Relaxed structures from a DFT study of the reaction SiH3N(CH3)2* → SiH2N(CH3)2* + H* on Si-terminated CoSi2(111) precovered with 3.6 N(CH3)2 per nm²

They can include metastable forms and reference structures, such as a clean host or a free molecule. Learned potentials proposed many of the starting structures, and made any amorphous part.

A slab (C8Co36H24N4Si72), relaxed in rev-vdW-DF2 with the first 54 atoms held:
144
Lattice="11.3475 0 0 -5.6737 9.8272 0 0 0 30" pbc="T T F"
Si 0 2.184 6
Si 3.783 2.184 6
Si 7.565 2.184 6
Si -1.891 5.46 6
Si 1.891 5.46 6
Si 5.674 5.46 6
Si -3.782 8.735 6
Si 0 8.735 6
Si 3.783 8.735 6
Co 1.891 1.092 6.772
Co 5.674 1.092 6.772
Co 9.456 1.092 6.772
Co 0 4.368 6.772
Co 3.783 4.368 6.772
Co 7.565 4.368 6.772
Co -1.891 7.643 6.772
Co 1.891 7.643 6.772
Co 5.674 7.643 6.772
Si 0 0 7.544
Si 3.783 0 7.544
Si 7.565 0 7.544
Si -1.891 3.276 7.544
Si 1.891 3.276 7.544
Si 5.674 3.276 7.544
Si -3.783 6.552 7.544
Si 0 6.552 7.544
Si 3.783 6.552 7.544
Si 1.891 1.092 9.088
Si 5.674 1.092 9.088
Si 9.456 1.092 9.088
Si 0 4.368 9.088
Si 3.783 4.368 9.088
Si 7.565 4.368 9.088
Si -1.891 7.643 9.088
Si 1.891 7.643 9.088
Si 5.674 7.643 9.088
Co 0 0 9.861
Co 3.783 0 9.861
Co 7.565 0 9.861
Co -1.891 3.276 9.861
Co 1.891 3.276 9.861
Co 5.674 3.276 9.861
Co -3.783 6.552 9.861
Co 0 6.552 9.861
Co 3.783 6.552 9.861
Si 0 2.184 10.633
Si 3.783 2.184 10.633
Si 7.565 2.184 10.633
Si -1.891 5.46 10.633
Si 1.891 5.46 10.633
Si 5.674 5.46 10.633
Si -3.782 8.735 10.633
Si 0 8.735 10.633
Si 3.783 8.735 10.633
Si 5.674 3.245 12.189
Si 9.465 3.249 12.188
Si 1.919 3.268 12.197
Si 3.796 6.54 12.17
Si -3.765 6.569 12.172
Si 0.021 6.564 12.188
Si -5.664 9.811 12.187
Si -1.85 9.813 12.19
Si 1.907 9.81 12.176
Co 0.027 2.167 12.941
Co -1.879 5.455 12.917
Co 1.907 5.473 12.948
Co 5.692 5.451 12.908
Co 3.781 8.708 12.938
Co 3.795 2.151 12.986
Co 7.555 2.152 12.957
Co 0.042 8.739 12.986
Co -3.757 8.762 12.954
Si 7.578 4.359 13.643
Si 9.465 1.07 13.669
Si 0.01 4.367 13.661
Si 3.8 4.365 13.662
Si -1.879 7.641 13.675
Si 5.694 7.633 13.656
Si 1.898 1.092 13.786
Si 5.674 1.077 13.798
Si 1.908 7.642 13.775
Si 0.005 2.167 15.239
Si 5.738 5.449 15.202
Si -1.922 5.476 15.229
Si 1.907 5.5 15.239
Si 3.807 8.68 15.223
Si 3.794 2.127 15.297
Si 7.547 2.14 15.255
Si 0.08 8.726 15.291
Si -3.775 8.752 15.267
Co 7.585 4.322 15.918
Co -0.008 4.377 15.948
Co 3.783 4.362 15.943
Co 5.706 7.611 15.94
Co 9.447 1.072 15.959
Co -1.887 7.669 15.959
Co 1.852 1.114 16.203
Co 5.645 1.075 16.218
Co 1.929 7.646 16.21
Si -1.872 3.269 16.617
Si 5.664 3.35 16.577
Si 1.857 3.355 16.556
Si -0.066 6.526 16.578
Si 5.604 9.788 16.578
Si 7.626 0.019 16.707
Si 3.894 6.481 16.671
Si -1.918 9.77 16.734
Si -3.756 6.537 16.792
N 2.73 0.603 18.103
N 6.619 0.555 18.126
N 2.921 7.071 18.094
H 3.84 2.403 18.35
H 7.641 2.398 18.397
H 1.818 5.271 18.358
H 0.012 8.491 18.384
H -4.002 8.61 18.442
H 4.03 8.869 18.367
N 7.6 6.225 18.532
H 5.531 5.857 18.613
H -1.687 6.523 18.805
C 3.172 1.743 18.917
C 7.097 1.648 18.983
C 2.238 6.091 18.952
C 3.526 8.095 18.96
C 0.269 9.386 18.967
C -3.672 9.503 18.981
H 2.293 2.323 19.249
C 6.431 5.743 19.236
C -2.535 6.028 19.3
H 1.122 0.188 19.409
H -2.284 4.952 19.413
H -0.647 9.81 19.401
H 6.242 2.137 19.48
H 6.523 4.669 19.5
H 1.417 6.582 19.502
H 4.27 7.635 19.634
H 2.753 8.569 19.582
H 2.949 5.667 19.686
H 7.775 1.251 19.762
H 3.701 1.388 19.822
H 0.919 9.086 19.808
H -3.016 9.182 19.814
H 6.283 6.309 20.178
H -2.653 6.455 20.315
